- InOF in Fddd, anion: F: DFT-r2SCAN ΔE_rxn for hydrolytic decomposition yielding HF 0.34 eV per H₂O